Task: estimate the r2SCAN meta-GGA result for the Sc-Zr-Ag-Cd compound Sc2ZrAg2Cd (space group P4/mmm).
Answer: bulk modulus 89 GPa

Task: estimate the r2SCAN+rVV10 result for Ca5Pt3 (space group I4/mcm).
Answer: net magnetic moment 0.00 μB per atom

Q: What does r2SCAN meta-GGA give for the Ni-Cu-Ga compound Ni2Cu3Ga8 (space group Cmmm)?
A: The shear modulus is 40 GPa and the Young's modulus is 108 GPa.

Task: estimate the r2SCAN+rVV10 result for a (11-22) slab of BaGeTeO6 (space group P312).
Answer: ionization potential 6.58 eV

Q: What does r2SCAN+rVV10 give for a (001) slab of ordered GeSe0.875S0.125 (space group P-1)?
A: The ionization potential is 5.04 eV.

Q: What does r2SCAN meta-GGA give for the (210) surface of Ag2GaBO4 (space group I-4)?
A: The surface energy is 0.95 J/m².

Task: estimate the r2SCAN0 result for sodium tungstate (Na2WO4) (space group Fd-3m).
Answer: calculated least direct gap 8.00 eV, density 5.27 g/cm³ and energy above competing phases -77 meV/atom

Q: What does r2SCAN meta-GGA give for the Fe-Co compound Fe5Co4 (space group I4/mmm)?
A: The net magnetic moment is 2.39 μB per atom.

Q: What does the study of a defect (r2SCAN+rVV10, against HSE06's band edges) give for interstitial Cl in beta-tin monosulfide (space group Cmcm)?
A: The defect's formation energy in mid-gap, under the growth that favours it is 1.96 eV and the interstitial's formation energy in mid-gap, from its element is 0.32 eV.

Q: What does r2SCAN meta-GGA give for Zr2N (zirconium nitride) (space group P42/mnm)?
A: The formation energy is -1.38 eV per atom.

Task: estimate the r2SCAN+rVV10 result for strontium nitride (Sr3N2) (space group Ia-3).
Answer: calculated band gap 0.67 eV

Task: estimate the HSE06, as a correction to r2SCAN+rVV10 result for a (001) slab of tristrontium aluminate (Sr3Al2O6) (space group I4/mmm).
Answer: ionisation energy by HSE06 4.42 eV and electron affinity by HSE06 at the most stable face 0.74 eV